DFT results

InAuLa6 in I4/mmm / r2SCAN (remark: metallic, and in good metals electrons carry most of the heat) / K/μ 2.38 / longitudinal elastic wave velocity (vl) 2.87 km s⁻¹ / transverse elastic wave velocity vt 1.49 km s⁻¹ / mean sound speed 1.67 km s⁻¹ / θ_Debye 156 K / lower limit of lattice thermal conductivity 0.32 W m⁻¹ K⁻¹
SnFeLa in P4/nmm / r2SCAN / first-neighbor distance r(Fe–Sn) 2.75 Å / first-neighbor distance r(La–Fe) 3.16 Å